DFT results

Crystal; Symmetry; System; Theory; ΔH_f [eV/atom]; lab value
Ag₄BeGa₃(SO₄)₈; P1; -; r2SCANh; -1.45; -
MgP₂O₆; C2/c; -; r2SCAN+rVV10; -2.63; -
NaCl-type SrS; -; without spin polarization; r2SCAN meta-GGA; -2.47; SrS (Fm-3m): formation enthalpy = -472.4 kJ/mol, or -2.448 eV/atom (298 K)
Hg₃Cd₈MnTe₁₂; P1; -; r2SCAN+rVV10; -0.43; -
HfMnSi; Pnma; -; r2SCAN meta-GGA; -0.73; -
MgCd₂Te₃; Cc; -; r2SCANh; -0.78; -
MgZnSn₂O₆; R3; -; r2SCAN meta-GGA; -2.02; -
Ag₂₆CuF₂₇; Fm-3m; -; r2SCAN meta-GGA; -1.16; -
Ca₂CuAg; Amm2; -; DFT (PBEsol); -0.19; -
CaSn₄Te₅; R-3m; -; r2SCAN+rVV10; -0.58; -
Hf2C; Fd-3m; -; r2SCAN meta-GGA; -0.77; -
TaN; P6₃/mmc; -; r2SCAN meta-GGA; -0.98; TaN (phase not stated): formation enthalpy = -58.2 kcal/mol (298 K)
MgIr₂Si; P4/mmm; -; r2SCAN meta-GGA; -0.63; -
W3Re; Fm-3m; -; DFT (PBEsol); 0.05; -
orthorhombic Sr₂ScGaO₅; -; -; r2SCAN meta-GGA; -3.08; -
MnFe₅Ga₄; Pmmm; -; r2SCAN meta-GGA; -0.06; -